Crystal, Symmetry, Method, Result, lab value
monoclinic Ca2 Pt2 Si1, "C2/c, #15", DFT (r2SCAN), shear modulus of elasticity 41 GPa; Young modulus 106 GPa, -
orthorhombic B2 Mo2 Pt1, "Immm, #71", DFT-PBE, crystal density 11.70 g/cm3; formation energy ΔE_cp relative to the most competing phases 90 meV atom⁻¹; cohesive energy E_c 6.50 eV/atom; total density of states (TDOS) at E_F 0.47 per eV per atom, -
K2NiCl6, Fm-3m, r2SCAN+rVV10, mean atomic volume 24 A^3/atom, -
monoclinic Li2 Mg1 O4 Si1, "Pc, #7", DFT (r2SCAN), bulk modulus B_0 91 GPa, -
ZrS2, P-3m1, HSE06+D3, enthalpy of formation -1.8 eV/atom, "formation enthalpy = -577.39 kJ/mol (α, 298 K)"
rhombohedral Nb1 O3 Tl1, "R-3, #148", DFT (r2SCAN), magnetic moment per atom 0.0 μB/atom, -
cubic B6 Ni22 Zn1, "Fm-3m, #225", DFT-PBEsol, magnetic moment per atom 0.0 μB/atom, -
CsTi2Se2, I4/mmm, DFT (r2SCAN), crystal density 5.00 g/cm3; formation energy ΔE_cp relative to the most competing phases 96 meV atom⁻¹; cohesive energy E_c 4.15 eV/atom; total density of states (TDOS) at E_F 0.35 per eV per atom, -
spinel Li2MnCl4, -, r2SCAN+U, largest site-resolved magnetic moment 4.37 μ_B; net magnetization 0.00 T; magnetic energy difference ΔE = E_other − E_FM (lowest-energy other order) -1 meV per magnetic atom, -
monoclinic As2 O3, "P2/c, #13", DFT-PBE, magnetic moment per atom 0.0 μB/atom, -
triclinic Li1 Na1 O7 S2, "P1, #1", DFT (r2SCAN), crystal density 2.27 g/cm3; formation energy ΔE_cp relative to the most competing phases 29 meV atom⁻¹; cohesive energy E_c 4.32 eV/atom, -
orthorhombic Br2 I2 Nb1, "Immm, #71", r2SCAN+rVV10, crystal density 5.17 g/cm3; formation energy ΔE_cp relative to the most competing phases -18 meV atom⁻¹; cohesive energy E_c 3.36 eV/atom, -
tetragonal B2 C1 Gd1 Pt2, "I4/mmm, #139", DFT (r2SCAN), computed bandgap 0.0 eV, -
Li2TaSbO6, P2/c, DFT (r2SCAN), computed bandgap 4.0 eV, -
tetragonal Cl4 K1 Tl1, "I4_1/a, #88", DFT (r2SCAN), bulk modulus B_0 14 GPa, -
tetragonal As1 Ca1 Rb1, "P4/nmm, #129", r2SCAN+rVV10, magnetic moment per atom 0.0 μB/atom, -
CaPt5Sn, R-3m, DFT (r2SCAN), computed bandgap 0.0 eV, -
tetragonal Co8 Cu3 Ni3, "P4/mmm, #123", DFT (r2SCAN), enthalpy of formation 0.0 eV/atom, -
rhombohedral Ag4 Pr1 Zn1, "R3m, #160", DFT-PBEsol, mean atomic volume 19 A^3/atom, -
monoclinic Fe1 Mg1 Na2 O4, "P2/c, #13", r2SCAN+U, mean atomic volume 10 A^3/atom, -
rhombohedral Ag4 Rb1 Sb2, "R-3m, #166", DFT (r2SCAN), enthalpy of formation -0.2 eV/atom, -
orthorhombic Ag2 Ba1 S4 Sn1, "I222, #23", DFT (r2SCAN), crystal density 4.90 g/cm3; formation energy ΔE_cp relative to the most competing phases -45 meV atom⁻¹; cohesive energy E_c 3.77 eV/atom, "density = 5.022 g/cm³ (orthorhombic, X-ray density)"
VNiAs, Pnma, DFT (r2SCAN), enthalpy of formation -0.5 eV/atom, -
monoclinic Na1 S3, "C2/c, #15", DFT-PBE, enthalpy of formation -0.4 eV/atom, -
orthorhombic H4 Mg1 Rb2, "Pnma, #62", DFT (r2SCAN), high-frequency dielectric constant ε_∞ (r2SCAN) 2.68, -
trigonal Br4 Ge2 Sr1, "P-3m1, #164", r2SCAN+rVV10, magnetic moment per atom 0.0 μB/atom, -
BaPdPb, P63/mmc, DFT-PBE, enthalpy of formation -0.5 eV/atom, -
tetragonal Ba10 O1, "P-4, #81", DFT (r2SCAN), enthalpy of formation -0.5 eV/atom, -
orthorhombic Cu1 F4 Rb1, "Cmcm, #63", DFT (r2SCAN), largest site-resolved magnetic moment 1.09 μ_B; net magnetization 0.00 T; magnetic energy difference ΔE = E_other − E_FM (lowest-energy other order) -185 meV per magnetic atom, -
MnCrWO6, P42nm, r2SCAN+U, mean atomic volume 11 A^3/atom, -
orthorhombic Be2 C1 N3 Rb1, "Cmcm, #63", r2SCAN+rVV10, bulk modulus B_0 78 GPa, -
TlW6Br9Cl4, Imm2, r2SCAN+rVV10, magnetic moment per atom 0.0 μB/atom, -